When the (100) surface of ZrTiZnGa (I-4m2) (8.3 Å film) is calculated with r²SCAN, the vacuum work function is 3.96 eV.